Simulation summary

With hybrid DFT (HSE06), we obtain for MgHg2Hf3Ti3Ag3 in Cmm2 a mean atomic volume of 19.3 Å³/atom.
Calculations on Ru2Ni3Al5 in Cmmm with PET-OMat-S (machine-learned potential) yield a mean atomic volume of 12.7 Å³/atom.
Calculations on Sc3Pd2Cu in P-3m1 with DFT (PBEsol) yield a mean atomic volume of 17.2 Å³/atom.
With PET-OMat-S (machine-learned potential), we obtain for Y2NiSi2 in C2/m a mean atomic volume of 19.0 Å³/atom.
With DFT-LDA, we obtain for ordered Sc0.75Ga0.25N in P-43m a mean atomic volume of 13.1 Å³/atom.
Calculations on Cs4Cu3AgO4 in Fmm2 with r²SCAN+D3(BJ) yield a mean atomic volume of 24.5 Å³/atom.
With DFT (PBEsol), we obtain for Zr3GaO in Cmcm a mean atomic volume of 16.5 Å³/atom.
Calculations on ScInN2 in P3m1 with DFT (PBEsol) yield a mean atomic volume of 14.6 Å³/atom.
With hybrid DFT (HSE06), we obtain for Sr2ZrPbO6 in R3 a mean atomic volume of 14.2 Å³/atom.
Calculations on Rh2Cu5 in C2/c with r²SCAN+D3(BJ) yield a mean atomic volume of 12.0 Å³/atom.
With hybrid DFT (HSE06), we obtain for AgAuN2O6 in P2 a mean atomic volume of 14.8 Å³/atom.
With DFT-LDA, we obtain for Rb2ReBr6 in Fm-3m (remark: not the ground state) a mean atomic volume of 29.0 Å³/atom.
Calculations on TaNb2As in I-4 with PET-OMAD-S (machine-learned potential) yield a mean atomic volume of 17.0 Å³/atom.
With DFT (PBEsol), we obtain for La2YIn3Te6 in C2/m a mean atomic volume of 34.1 Å³/atom.
Calculations on Y2PtTe in R-3m with DFT (PBEsol) yield a mean atomic volume of 26.1 Å³/atom.
Calculations on Li5Y3 in Amm2 with DFT (PBEsol) yield a mean atomic volume of 24.2 Å³/atom.
Calculations on Li2CaAg2As2 in R-3m with DFT (r2SCAN) yield a mean atomic volume of 18.8 Å³/atom.
Calculations on RhCuSe4 in P2/m with PET-OMat-S (machine-learned potential) yield a mean atomic volume of 20.7 Å³/atom.
Calculations on MgGaAlSe2Te2 in C2 with hybrid DFT (HSE06) yield a mean atomic volume of 29.0 Å³/atom.
With r²SCAN+D3(BJ), we obtain for PdAgBr6 in C2/m a mean atomic volume of 28.5 Å³/atom.
Calculations on Ca4SiGeO8 in Cmmm with DFT (r2SCAN) yield a mean atomic volume of 11.2 Å³/atom.
With MACE-MPA-0 (machine-learned potential), we obtain for BaCu2Si in P6_3/mmc a mean atomic volume of 22.2 Å³/atom.
Calculations on Mg3Hg2SeTe4 in Cm with hybrid DFT (HSE06) yield a mean atomic volume of 32.9 Å³/atom.
Calculations on LiCu2TaSe4 in P-42m with WC yield a mean atomic volume of 24.7 Å³/atom.
Calculations on LiMgLa2Au4Zn4 in C2/m with hybrid DFT (HSE06) yield a mean atomic volume of 20.4 Å³/atom.
With DFT (PBEsol), we obtain for Sc2Zr2O7 in C2/m a mean atomic volume of 14.5 Å³/atom.
With SevenNet-0 (machine-learned potential), we obtain for Fe5Ir in Cmmm a mean atomic volume of 12.1 Å³/atom.
With DFT (PBEsol), we obtain for V3Cr3Ge2 in R32 a mean atomic volume of 12.2 Å³/atom.
Calculations on VW3 in Fm-3m with MACE-MPA-0 (machine-learned potential) yield a mean atomic volume of 15.5 Å³/atom.
Calculations on Au2Ag7 in P-62m with DFT (r2SCAN) yield a mean atomic volume of 17.5 Å³/atom.
Calculations on Y4Se3STe2 in C2 with DFT (PBEsol) yield a mean atomic volume of 30.4 Å³/atom.
With DFT (PBEsol), we obtain for Pr2Pt2In in P4/mbm a mean atomic volume of 22.3 Å³/atom.